First-principles data

r2SCAN meta-GGA run on amorphous In-Ga mixed oxide with a molar In-to-Ga ratio of 1:5, Ga atom (bonded to 5 O; 3.80 Å from the defect) at interstitial H (charge -1; as a hydroxyl; nearest metals Ga at 2.6 Å, In at 2.7 Å, Ga at 2.8 Å, Ga at 2.9 Å and Ga at 3.2 Å) (remark: such values missed their lab check; a learned potential made the glass; metals trap two of the electrons, and in HSE06 such forms are almost never as stable as charge +1; includes a lasting rearrangement of the glass) finished: ⁷¹Ga quadrupole coupling C_Q (eQV_zz/h) = -9.6 MHz, EFG tensor asymmetry = 0.72